Calculated properties

According to r2SCAN+rVV10 shifted to the HSE06 gap, C15H9N3O2 (P-1) has a principal refractive index at 589 nm (21° from a) of 1.57, a n(589 nm) at 33° from the b axis of 2.17 and a n at 589 nm along the indicatrix axis 38° from the crystallographic c axis of 2.44.
At the r2SCAN+U+rVV10 level, CsTl2Mn3Cl9 (R-3m) shows a Mn 3d-band center vs. VBM (occupied states) of -2.79 eV, a 3p orbital population per Cl atom (occupied states) of 5.6 and a Cl 3p-band center vs. VBM (occupied states) of -2.33 eV.